When orthorhombic MgCd3S2Te2 (space group Fmm2) is calculated with HISS+SOC, the theoretical E_g^dir is 1.806 eV.

When monoclinic VNi (space group P2_1/m) is calculated with PBEsol, the B_0 is 226 GPa.

We ran HSE06 on tetragonal LaCuN (space group P4/nmm) and found that its formation energy per atom is -0.8 eV per atom.

We ran PBEsol on orthorhombic TaPt2 (space group Cmcm) (+4.5% shear strain between [001] and [100]) and found that its density of states within about 0.2 eV of the Fermi energy is 0.436 states/eV per atom, its E(ε) − E(0) is 10.77 meV/atom and its τ is 4.884 GPa.

We ran LDA on cubic SrBrCl (space group F-43m) and found that its volume per atom is 29 Å3/atom.

When tetragonal Mg2LaPt2 (space group I4/mmm) is calculated with r2SCAN, the length of lattice vector a is 4.124 Å, the cell length c is 12.42 Å, the mass per unit volume is 9.081 g/cm3 and the ⟨d_NN⟩ is 2.801 Å.

When W4Ru (space group I4/mmm) is calculated with MACE-MPA-0 (machine-learned potential), the formation energy per atom is 0.1 eV per atom.

We ran optB86b-vdW on Sr2IrPtC2 (space group Pmmm) and found that its theoretical energy band gap is 0.0 eV.

When trigonal CsHf2N3 (space group P-3m1) is calculated with r2SCAN, the theoretical E_g^dir is 2.135 eV.

When cadmium germanium phosphide chalcopyrite (-3% biaxial strain in the (110) plane) is calculated with HISS, the softest optical mode frequency at q = 0 (negative if unstable) is 68.74 cm⁻¹.

We ran rev-vdW-DF2 on BiTeS (space group C2/m) and found that its softest optical mode frequency at q = 0 (negative if unstable) is 30.29 cm⁻¹.

We ran rVV10 on trigonal GeSn2S5Se (space group P3m1) and found that its elastic tensor component C33 is 33.40 GPa, its elastic tensor component C44 is 9.16 GPa and its isotropic Poisson ratio (VRH) is 0.278.